Computed values

compound & case & theory & remark & interaction energy (0.25 Å apart) [eV] & interaction energy (0.3 Å apart) [eV] & interaction energy (0.35 Å apart) [eV] & interaction energy (0.4 Å apart) [eV] & interaction energy (0.45 Å apart) [eV] & interaction energy (0.5 Å apart) [eV] \\
\hline
an isolated pair of neutral Zn and Y atoms & lowest electronic state found, relative to the separate atoms & scalar-relativistic ωB97M-V & not checked against measurements & 11823.0 & 7594.8 & 5089.6 & 3554.5 & 2532.2 & 1852.6 \\